formula, system, theory, remark, result
Ga-vacancy defect near the interface of a pseudomorphically strained Al0.5Ga0.5N epilayer on GaN(0001), "1.0-Å depth in GaN relative to interface 1, (0001) (Ga-polar) GaN face adjoining Al0.5Ga0.5N, bonded to 4 N atoms", DFT (r2SCAN), one site in one model; the defect moves or rebonds away from this site; includes a wider rearrangement of the stack; the same calculation in HSE06 missed its lab check, transition level above valence band of GaN (+3/0) 0.06 eV
an N vacancy with added 2 H near the interface of Al2O3 on GaN(0001), "1.5 Å into the GaN from interface 1, the Ga face, (0001), of GaN against Al2O3", HISS, one site in one model; a metastable level in HSE06; the same calculation in HSE06 missed its lab check, transition level above valence band of GaN (+2/+1) 1.47 eV; transition level above valence band of GaN (+1/0) 3.68 eV; transition level above valence band of GaN (0/-1) 3.22 eV
vacancy on the Ga site near the interface of SiO2 and GaN (1-100), "depth 4.3 Å in GaN from interface 2, 4 N nearest neighbours", hybrid DFT (HSE06), one site in one model; a metastable level; the defect moves or rebonds away from this site; this method missed its lab check, transition level above valence band of GaN (+1/0) 0.90 eV; transition level below conduction band of GaN (+1/0) 2.31 eV; transition level above valence band of amorphous SiO2 (+1/0) 2.17 eV; transition level below conduction band of amorphous SiO2 (+1/0) 5.30 eV
F on N's site with added H near the interface of Si3N4 on the polar faces of GaN, "Si3N4/GaN interface 1, gallium-polar (0001) orientation of the GaN, 1.2 Å into the GaN", HISS, one site in one model; a metastable level in HSE06; its depth differs with its charge; the same calculation in HSE06 missed its lab check, transition level above valence band of GaN (+3/+2) 2.79 eV; transition level above valence band of GaN (+2/+1) 2.18 eV
nitrogen vacancy (V_N) in the vicinity of the HfO2/GaN(0001) interface, "HfO2/GaN interface 1, gallium-polar (0001) orientation of the GaN, 1.5 Å into the GaN", HISS, one site in one model; a metastable level in HSE06; the same calculation in HSE06 missed its lab check, transition level above valence band of GaN (0/-1) 3.17 eV